DFT results

* gaseous SiH2(OtBu)⁺, singlet, cation of: (tert-butoxo)dihydridosilicon: ωB97X-D3(BJ) center–ligand internuclear distance R(Si–H) 1.467 Å, Si–O interatomic distance 1.550 Å, ∠H–Si–H 122 degrees, min ∠H-Si-O 116 degrees, ∠(H–Si–O)_max 123 degrees
* ordered Hf$_{0.5}$Zr$_{0.5}$O$_{2}$ [Pc], $\mathrm{V_{Hf}}$, polar orthorhombic phase, Hf and Zr in alternate (001) planes, charge -1, spin 1/2, about C1 symmetry, nucleus: Zr with 7 O at 1.98 to 2.29 Å, 4.63 Å from the atom with the most spin: DD-PBE0 on HSE06 geometries (remark: the state is in doubt) quadrupole interaction constant eQV_zz/h for zirconium-91 27.3 MHz, site spin magnetisation (Voronoi-cell integration) 0.000 electrons
* Sc vacancy on Al/Sc-terminated C15 Al2Sc(110), unreconstructed surface, lowest-energy termination: DFT (r2SCAN) (remark: not checked against measurements; uses lower magnetic states in which it wasn't relaxed; this ideal face wouldn't be stable in equilibrium) effective formation energy E$_{f}$,eff at T = 300 °C, referenced to the stoichiometric bulk 0.44 eV
* the gas-phase dissociation ClNO → NCl + O: PBE0-D3(BJ)//ωB97X-D3(BJ) (remark: not checked against measurements) 0 K bond dissociation energy 5.18 eV
* clean Co(0001) surface, reaction Mo(MeCp)(CO)2(NO) → Mo(MeCp)(CO)(NO)* + CO* (Mo(MeCp)(CO)2(NO) = dicarbonyl(methylcyclopentadienyl)(nitrosyl)molybdenum), simulation cell cross-section 0.84 nm²: r2SCAN+rVV10 Mo–C separation at the saddle point for the bond that breaks 2.91 Å, lower bound on ν$_{imag}$ of the transition state 116 cm^-1
* N(CH$_{3}$)$_{2}$_ads + HCOOH_ads → HN(CH$_{3}$)$_{2}$_ads + HCOO_ads over Mo(321): harmonic transition-state theory on RPBE//rev-vdW-DF2 log10 of the forward rate constant in s⁻¹ at 200 °C, per site at unit coverages -4.4, log10 of the forward rate constant in s⁻¹ at 300 °C, per site at unit coverages -1.5, log10 of the forward rate constant in s⁻¹ at 400 °C, per site at unit coverages 0.5, base-10 logarithm of the per-site reverse rate constant in s⁻¹ at 300 °C and unit coverages -5.1
* Ru [P63/mmc], Hf on Ru's site at the I2 stacking fault on (0001): RPBE on r2SCAN geometries (remark: not checked against measurements) ΔE$_{seg}$ (site adjacent to the fault plane, nearest position, negative = segregation favored) -0.535 eV
* gallium arsenide, $\mathrm{Be_{Ga}}$, defects of charge -1 at 1 × 10²⁰ cm⁻³, no scattering by free electrons or holes: HSE06 (partly with r2SCAN force constants) + T-matrix and Boltzmann transport (remark: the same calculation in r2SCAN missed its lab check on dopants that give free carriers; the defect's scattering is probably a little low) mean phonon-defect scattering rate at 0.5 THz (force-constant perturbation only) 0.0013 ns⁻¹, mean phonon-defect scattering rate at 1 THz (force-constant perturbation only) 0.030 ns⁻¹, mean phonon-defect scattering rate at 1.5 THz (force-constant perturbation only) 0.24 ns⁻¹, mean phonon-defect scattering rate at 2 THz (force-constant perturbation only) 2.2 ns⁻¹, mean phonon-defect scattering rate at 3 THz (force-constant perturbation only) 12 ns⁻¹, mean phonon-defect scattering rate at 4 THz (force-constant perturbation only) 4.0 ns⁻¹
* α-quartz silica [P3$_{2}$21], $\mathrm{Se_{O}}$, charge +1, spin 1/2, about C1 symmetry, nucleus: O with 2 Si at 1.60 to 1.63 Å, 2.96 Å from the atom with the most spin: DD-PBE0 on HSE06 geometries a$_{iso}$(¹⁷O) -6.11 MHz, anisotropic part b of the ¹⁷O hyperfine interaction (A∥ = a$_{iso}$ + 2b) -3.40 MHz, e²qQ/h for ¹⁷O -5.18 MHz, site spin magnetisation (Voronoi-cell integration) 0.020 electrons
* chlorinated (110) surface of rutile TiO$_{2}$ bearing 2.6 Cl/nm² at terminal sites and 2.6 Cl/nm² at bridging sites, etch step *TiCl + HCl(g) → *TiCl-Cl + H (on 1 O) (HCl splitting its H-Cl bond), 1.15 nm^2 surface supercell: r2SCAN+rVV10 (remark: includes the strain of a crowded layer; sensitive to the slab's thickness; the saddle covers only a later part of the step) Ti-Cl separation at the saddle point (bond formed in the reaction) 2.68 Å, interatomic Cl-H distance in the activated complex (bond cleaved by the reaction) 1.37 Å, ν$_{imag}$ of the transition state (lower bound) 84 cm^-1
* Si$_{2}$H$_{6}$* on NbSi$_{2}$(10-12) (Si-terminated) with 5.2 I per nm² pre-adsorbed, cell cross-section 1.53 nm^2: RPBE//rev-vdW-DF2 (remark: the same calculation in rev-vdW-DF2 missed its lab check on clean surfaces; the surface itself rearranges; an adsorbed state may be short-lived) E$_{ad}$ (negative = bound) 0.44 eV
* CH$_{4}$ adsorbed on bare bixbyite-structured Y$_{2}$O$_{3}$(111), undissociated, 0.52 molecules/nm²: r2SCAN+rVV10 closest bonding distance of adsorbate C to surface Y 3.21 Å, largest C-H bond length change upon adsorption 0.006 Å
* InGaZnO$_{4}$ in a low-density amorphous state at 5.24 g/cm³, O atom (bonded to 2 Ga and 1 Zn; 3.60 Å from the defect) at interstitial H (charge -1; as H on metal; nearest metals In at 1.7 Å, Ga at 2.7 Å, Zn at 3.0 Å, Zn at 3.3 Å and Ga at 3.5 Å): LAK on r2SCAN geometries (remark: such values missed their lab check; a learned potential made the glass; usually not the lowest form at this charge) ¹⁷O NMR quadrupolar coupling parameter C_Q 6.15 MHz
* acetylacetonate-loss step Al(C5H7O2)I2* → AlI$_{2}$* + C5H7O2* on NiAl(110) (mixed Al/Ni termination), acac: acetylacetonate: harmonic transition-state theory on rev-vdW-DF2 (remark: this method missed its lab check on barriers; the path may rise further; only an estimate, as no saddle converged; further bonds break past the saddle) log₁₀ of the forward rate constant k$_{f}$ (s⁻¹) at 200 °C 6.9, log₁₀ of the forward rate constant k$_{f}$ (s⁻¹) at 300 °C 8.0, log₁₀ of the forward rate constant k$_{f}$ (s⁻¹) at 400 °C 8.8, base-10 logarithm of the per-site reverse rate constant in s⁻¹ at 300 °C and unit coverages 7.0, log10 of the reaction probability per incident gas molecule at 300 °C -3.3
* clean W(110) surface, reaction C5H7O2* + NH3 → Hacac + NH2* at a full inhibitor layer of acetylacetone (enol) (bound by Hacac → C5H7O2* + ½ H2; 2.7 per nm²), simulation cell cross-section 1.48 nm²: RPBE//r2SCAN+rVV10 (remark: r2SCAN+rVV10 missed its lab check on layers' densities and losses) E$_{a}$ from the adsorbed state 0.90 eV, apparent activation energy relative to the separated reactants 1.30 eV, reaction energy from the separated reactants to the adsorbed products 0.94 eV, reaction energy including product desorption, relative to the separated reactants -0.11 eV, gaseous product desorption energy -1.05 eV
* S vacancy near the interface of a-HfO$_{2}$ on ML MoS$_{2}$, 1.5 Å into the monolayer MoS2 from interface 2, at a site bonded to 3 Mo, Fermi level at the VBM of monolayer MoS2, against orthorhombic S8: r2SCAN+rVV10 (remark: one site in one model; a broken-symmetry spin state; not checked against measurements) E^f (q = -1) 4.34 eV